| formula | symmetry | case | theory | remark | work function φ [eV] |
|---|---|---|---|---|---|
| Mn5Ga6 | Immm | (010) surface, 9.2 Å film | r2SCAN meta-GGA | - | 4.19 |
| (10-11)-oriented Ag2Al3 surface | #166 | 7.6 Å film | GGA-PBEsol | - | 4.34 |
| Y2ScRh3 | - | (010) surface slab, about 14 Å thick ({110} on the underlying cubic axes) | r2SCAN meta-GGA | - | 3.45 |
| (110)-oriented Mg3Pd2In surface | #123 | 8.7 Å film | DFT-LDA | - | 4.23 |
| FeNiTe | - | Co atom occupying a Fe lattice site in a sheet, 1 in 8 | GGA-PBEsol | - | 4.00 |
| (10-10)-oriented NiZn2Al6 surface | #189 | 6.0 Å film | MGGAC | - | 4.60 |
| (11-20)-oriented Pb2CGe surface | #160 | 6.1 Å film | PBEsol+D3(BJ) | - | 3.36 |
| Ba3Sr | - | (001) film, about 14 Å thick ({110} on the underlying cubic axes) | MS-PBEl | - | 2.37 |
| (100)-oriented W2P3 surface | #12 | 10.4 Å film | EV93 | - | 4.95 |
| ZrIr2Si | Cmcm | (001) surface, 10.3 Å film | v2-sregTM | - | 4.49 |
| (11-20)-oriented Zr2Ga surface | #194 | 9.6 Å film | HSE12s | - | 4.03 |
| FeCo2B | - | (010) film, about 10 Å thick, with Ni for the outermost Co | GGA-PBEsol | - | 4.56 |
| (11-20)-oriented La2RhSe surface | #166 | 8.2 Å film | HSE06 hybrid DFT | - | 2.91 |
| (101)-oriented Hf3Si2 surface | #127 | 8.0 Å film | rev-vdW-DF2 | - | 3.98 |
| YMn2Si2 | I4/mmm | (100) surface, 5.8 Å film | optB86b-vdW | - | 4.30 |
| (001)-oriented Y4RhNi surface | #15 | 10.1 Å film | HSE06 hybrid DFT | - | 2.92 |
| (110)-oriented Pt5Al surface | #123 | 5.9 Å film | DFT-LDA | - | 5.68 |
| (100)-oriented Fe2PtNi surface | #119 | 7.3 Å film | TM | - | 4.68 |
| (10-10)-oriented Ca2Pd3Sb surface | #194 | 14.5 Å film | r2SCAN meta-GGA | - | 2.94 |
| Hf5TiRh4 | P4/mmm | (110) surface, 9.2 Å film | GGA-PBEsol | - | 4.02 |
| (100)-oriented V3W2Mo3 surface | #71 | 6.1 Å film | vdW-DF3-opt2 | - | 4.34 |
| PdAuIn4 | P4/mmm | (101) surface, 3.7 Å film | r2SCAN meta-GGA | doubtful | 4.03 |
| SrCd2 | - | (110) surface slab, about 11 Å thick, with Mg for the outermost Cd | GGA-PBEsol | - | 3.00 |
| (110)-oriented MgW4Ir5 surface | #123 | 5.9 Å film | HSE06 hybrid DFT | - | 4.77 |